First-principles data

Within r²SCAN, a Ga atom (neighbours O at 1.83, 1.87, 1.88 and 1.92 Å; nearest metal Zn at 2.89 Å; 2.22 Å from the defect) at an O vacancy (charge +2; the missing O was bonded to 2 In and 2 Ga; nearest metals Ga at 2.2 Å, In at 2.3 Å, Ga at 2.3 Å, In at 2.7 Å and Zn at 3.0 Å) in amorphous InGaZnO$_{4}$ (a-InGaZnO$_{4}$) (remark: not checked against measurements; a learned potential made the glass; includes a lasting rearrangement of the glass; without the cell's charged background, about 0.2 eV higher per unit of positive charge; with the core hole its sign may differ) is found to have an initial-state Ga 1s binding-energy shift (relative to its element's mean in the defect-free film) of 0.92 eV and an initial-state Ga 1s binding-energy shift (relative to the same atom without the defect) of 1.02 eV.
Within B3LYP-D4/C-PCM with no outer waters, [VF$_{2}$(OH)(H$_{2}$O)$_{3}$]⁺ in aqueous solution (geometry: octahedral, multiplicity: 2) is found to have a shortest bond length from V to F of 1.794 Å, a longest bond length from V to F of 1.800 Å, a bond length from V to hydroxide of 1.732 Å, a shortest bond length from V to water of 2.028 Å and a longest bond length from V to water of 2.140 Å.
The etch step (*O)SiF3 + CF4(g) → *OCF3 + SiF4(g) (CF4 breaking the last Si-O back bond; once the site has reacted with 1 HF) on amorphous SiO2 with 4.1 F per nm² (at the Si that starts bonded to F at 1.56, F at 1.57, F at 1.57 and O at 1.61 Å, whose 1.61 Å bond breaks, 1.45 nm² cell) was studied in transition-state theory on r2SCAN+rVV10 (remark: this method missed its lab check on barriers; one patch of a glass that a learned potential made; one site of one small amorphous model; the surface is metastable, as it has a lower form), where its log10 of the rate of crossing the barrier in s⁻¹ (from the gas at 1 Torr, per free site, 25 °C) equals -45.8, its log10 of the rate of crossing the barrier in s⁻¹ (from the gas at 1 Torr, per free site, 250 °C) equals -25.5, its log10 of the rate of crossing the barrier in s⁻¹ (from the gas at 1 Torr, per free site, 600 °C) equals -14.5, its log10 of the rate constant of crossing the barrier in s⁻¹ (from the adsorbed state, 25 °C) equals -38.3 and its log10 of the rate constant of crossing the barrier in s⁻¹ (from the adsorbed state, 250 °C) equals -17.0.
The reaction O-H* + GeH4 → O-GeH3* + H2 on amorphous Si$_{2}$N$_{2}$O surface terminated with 1.7 NH$_{2}$, 3.4 OH and 3.4 NH groups per nm² (1.18 nm² periodic slab, gas held at 10 Pa) was studied in transition-state theory on ωB97M-V//r2SCAN+rVV10 (remark: not checked against measurements; its edge-sharing tetrahedra may be unusually reactive; one patch of a glass that a learned potential made; the slab has a lower form), where its log10 of the rate constant of desorption of the gaseous product in s⁻¹ (250 °C) equals 12.2.